[r2SCAN] Rh₂CdO₄ (space group Fd3̄m), carriers: electrons, per-atom: 0.1: r2SCAN superconducting transition temperature at a doping of 0.1 electrons per atom = 0.6 K, anisotropic Tc at a doping of 0.1 electrons per atom (r2SCAN) = 0.6 K, λ (r2SCAN, electron doping of 0.1 e/atom) = 0.39, logarithmic moment ω_log of the r2SCAN Eliashberg spectral function at a doping level of 0.1 e⁻/atom = 20.7 meV
[r2SCAN] GaAl2P3 (space group P3m1), carriers: electrons, per-atom: 0.1: r2SCAN superconducting transition temperature at a doping of 0.1 electrons per atom = 0.8 K, anisotropic Tc at a doping of 0.1 electrons per atom (r2SCAN) = 1.0 K, λ (r2SCAN, electron doping of 0.1 e/atom) = 0.41, logarithmic moment ω_log of the r2SCAN Eliashberg spectral function at a doping level of 0.1 e⁻/atom = 19.7 meV